| crystal | symmetry | case | functional | result |
|---|---|---|---|---|
| chalcopyrite ZnSiP2 | I-42d | (110) surface | the study of adsorption in HSE06 (starting from r²SCAN+rVV10's structures) | O adsorption energy (HSE06) 0.33 eV; S adsorption energy (HSE06) 0.05 eV; HSE06 adsorption energy difference ΔE_O* − ΔE_S* 0.28 eV |
| (0001) MAX-phase Zr2InN surface | - | - | the study of adsorption in HSE06 (starting from r²SCAN's structures) | O adsorption energy (HSE06) -3.299 eV |
| (0001) TlPd2Se3 surface | P-3m1, trigonal | - | the study of adsorption in HSE06 (starting from r²SCAN+rVV10's structures) | O adsorption energy (HSE06) 2.52 eV; S adsorption energy (HSE06) 1.10 eV; HSE06 adsorption energy difference ΔE_O* − ΔE_S* 1.417 eV |
| beryllium diphosphide (BeP2) | C2/c, monoclinic | (11-1) facet | the study of adsorption in HSE06 (starting from r²SCAN's structures) | O adsorption energy (HSE06) -0.24 eV; S adsorption energy (HSE06) -0.02 eV; HSE06 adsorption energy difference ΔE_O* − ΔE_S* -0.22 eV |
| (102) Al2SbP surface | I-42d, tetragonal | - | the study of adsorption in HSE06 (starting from r²SCAN+rVV10's structures) | O adsorption energy (HSE06) 0.19 eV; S adsorption energy (HSE06) -0.38 eV; HSE06 adsorption energy difference ΔE_O* − ΔE_S* 0.56 eV |
| (010) CdZn2Se3 surface | Cc, monoclinic | - | the study of adsorption in HSE06 (starting from r²SCAN+rVV10's structures) | O adsorption energy (HSE06) 2.44 eV; S adsorption energy (HSE06) 0.97 eV; HSE06 adsorption energy difference ΔE_O* − ΔE_S* 1.472 eV |
| AgIn2AsS2 | Cc | (010) surface | the study of adsorption in HSE06 (starting from r²SCAN+rVV10's structures) | O adsorption energy (HSE06) 1.90 eV; S adsorption energy (HSE06) 0.39 eV; HSE06 adsorption energy difference ΔE_O* − ΔE_S* 1.506 eV |
| (112) Cr3B4 surface | Immm, orthorhombic | - | the study of adsorption in HSE06 (starting from r²SCAN's structures) | O adsorption energy (HSE06) -1.64 eV; N adsorption energy (HSE06) -1.61 eV; HSE06 adsorption energy difference ΔE_N* − ΔE_O* 0.031 eV |